DFT results

Crystal; Symmetry; System; Theory; Result
Hf3TaC; Pm-3m, #221; -; LDA; average DOS within approximately ±0.2 eV of the Fermi level 0.949 states/eV per atom
Al2C; P63/mmc; -; HSE06; formation energy -0.09 eV per atom
Ga2Al4P5As; P3m1; -; r2SCAN+D3(BJ); formation energy -0.63 eV per atom
α-CO; P213, #198; 1.5 GPa; vdW-DF3-opt2; volume per atom 16.6 Å³/atom